PBEsol run on Ga₅AlN₆ in P3m1 finished: hole effective mass (harmonic mean over directions) = 0.538 mₑ
PBEsol run on Zr₂CN in P4/mmm, lattice fixed to that of Nb₂CN finished: mean nearest-neighbour (NN) spacing = 2.205 Å, average Zr-site bond length (6 nearest neighbors) = 2.206 Å
PET-MAD-S 1.6 (machine-learned potential) run on W₃Ge₂Si₄ in Fmm2, (010) in-plane biaxial strain of +0.8% finished: average volume per atom = 14 Å³ per atom
r²SCAN run on Ta₂WMoP₄ in Pmm2, -0.5% axial strain in the [100] direction finished: first-shell Mo bond distance (max.) = 2.466 Å, mean lateral strain ε_lat = 0.133 %
PBEsol run on ordered Hf₀.₂₅Ti₀.₇₅O₂ in Cm, (010) in-plane biaxial strain of +2.4% finished: average in-plane stress (tensile positive) = 7.208 GPa
PBEsol run on LaGa₃ in Pm-3m finished: average Fermi velocity = 5.841 10⁵ m/s, VRH shear modulus G = 40.56 GPa, E_VRH = 101.7 GPa, c11 = 121.2 GPa, c12 = 42.33 GPa, c44 = 41.33 GPa
PBE+D3(BJ) run on HfSnSe3Te in Cm finished: theoretical band gap = 0.0 eV
LDA run on InGaO₃ in R-3 finished: hole effective mass (harmonic mean over directions) = 1.666 mₑ